Computed values

crystal & symmetry & case & theory & computed largest gap near EF [eV] & computed gap between the highest occupied and lowest unoccupied levels [eV] & measured \\
\hline
BeHg2Te3 & Cm & - & HSE06 hybrid DFT & 1.161 & 1.161 & - \\
Ga3Al2As5 & Cm & Sn substituting for As (site 1 of 5), 1 in 15 & HSE06 hybrid DFT & 0.946 & 0.000 & Al0.40Ga0.60As (alloy, F-43m): band gap 1.92 eV (film, 296 K, band-edge photoluminescence peak energy, composition by AES) \\